| compound | symmetry | case | theory | remark | energy of substitution [eV] |
|---|---|---|---|---|---|
| La$_2$Pt$_3$InGa$_4$ | C222, #21 | tin-for-gallium substitution (SnGa) (site 1 of 3), 1 in 12 | PET-OMAD-S (machine-learned potential) | - | 0.15 |
| Ta4AlGe | I422 | As substituting for Ge, 1 in 4 | r²SCAN | - | -0.08 |
| δ-AuSn | P6$_3$/mmc, #194 | platinum-for-gold substitution (PtAu), 1 in 16 | SG4 | doubtful: it includes the strain energy of another functional's geometry | -0.69 |
| ZrWMo2S8 | P-6m2 | Fe substituting for Mo, 1 in 6 | OFR2 | doubtful: it includes the strain energy of another functional's geometry | 3.00 |
| CdZnSSe | Pmn21 | Cl substituting for Se, 1 in 8 | PET-OMat-S+D3(BJ) (machine-learned potential) | - | 0.08 |
| niobium gallium carbide MAX phase | - | arsenic-for-gallium substitution (AsGa), 1 in 8 | r²SCAN+SOC | doubtful | 0.05 |
| CaHBr2 | P-1 | I substituting for Br (site 2 of 2), 1 in 16 | GGA-PBEsol | - | 0.56 |
| HfFePdAl | I$\bar{4}$m2, #119 | lead-for-aluminum substitution (PbAl), 1 in 8 | PET-OMat-S (machine-learned potential) | - | 1.94 |
| CuInTe2 | I-42d | Pb substituting for In, 1 in 8 | rMS-RPBEl | doubtful: it includes the strain energy of another functional's geometry | 0.71 |
| CoPt$_6$In | Pmmm, #47 | nickel-for-cobalt substitution (NiCo), 1 in 4 | MACE-MPA-0 (machine-learned potential) | - | 0.03 |
| TiIrRhIn | I$\bar{4}$m2, #119 | molybdenum-for-titanium substitution (MoTi), 1 in 8 | HSE | - | 2.81 |
| PtAg$_3$ | Pm$\bar{3}$m, #221 | bismuth-for-platinum substitution (BiPt), 1 in 8 | HSE | - | 0.13 |
| Cu2HgSiS4 | Pmn21 | Ge substituting for Hg, 1 in 4 | r²SCAN+D3(BJ)-ATM+SOC | doubtful: it includes the strain energy of another functional's geometry | 0.71 |
| Hf$_4$CuSi | P4/mcc, #124 | niobium-for-hafnium substitution (NbHf), 1 in 16 | r²SCAN+D3(BJ) | - | 0.12 |
| LaY4Ag | P4/mmm | Cd substituting for Ag, 1 in 4 | PET-OMat-S (machine-learned potential) | - | 0.00 |
| CaNi3CuB | P6/mmm | Co substituting for Cu, 1 in 6 | r²SCAN+rVV10 | - | 0.75 |
| MgCd$_5$Se$_6$ | R3, #146 | sulfur-for-selenium substitution (SSe) (site 2 of 4), 1 in 12 | PBEsol+D3(BJ) | doubtful: it includes the strain energy of another functional's geometry | -0.65 |
| Ga$_5$Al$_3$Sb$_8$ | Cmm2, #35 | selenium-for-antimony substitution (SeSb) (next to 3 Al and 1 Ga), 1 in 16 | SevenNet-0 (machine-learned potential) | - | -0.82 |
| La$_2$Pd$_6$B | R$\bar{3}$m, #166 | phosphorus-for-boron substitution (PB), 1 in 4 | GGA-PBEsol | - | -1.08 |
| MoPd$_6$Al | P4/mmm, #123 | tungsten-for-molybdenum substitution (WMo), 1 in 4 | LDA | doubtful: it includes the strain energy of another functional's geometry | 0.01 |
| Pb$_4$Sn$_2$S$_3$Se$_3$ | P1, #1 | gallium-for-lead substitution (GaPb) (site 4 of 4), 1 in 8 | GGA-PBEsol | doubtful | 0.74 |
| SnGeSi$_3$ | R$\bar{3}$m, #166 | bismuth-for-tin substitution (BiSn), 1 in 6 | r²SCAN+SOC | doubtful: it includes the strain energy of another functional's geometry | 1.35 |
| Rb$_2$CrH$_5$ | P4/mmm, #123 | nickel-for-chromium substitution (NiCr), 1 in 4 | GGA-PBEsol | not the ground state | -0.92 |
| diplatinum silicide | P31m, #157 | calcium-for-platinum substitution (CaPt) (4-fold site), 1 in 18 | PET-OMat-S (machine-learned potential) | - | 0.28 |